Computed values

Compound & Symmetry & Functional & Average distance from Sn to its 14 nearest neighbors [angstrom] & Average distance from Pb to its 14 nearest neighbors [angstrom] \\
\hline
Fe₁₀PbSn & #12 & PBEsol & 2.721 & 2.737 \\